At the DD-RSH-CAM level, Co_Ti in cubic STO in Pm-3m, #221 shows a displacement of Co from the lattice site in charge state +3 of 0.41 Å.